DFT results

1. HfGeO4 (P4/nbm), Ti substituting for Hf, 1 in 8: r2SCAN meta-GGA lattice constant a 5.083 Å, lattice constant c 4.679 Å, mean distance from the doped site to its 8 nearest neighbours 2.130 Å, change in volume per atom -1.117 %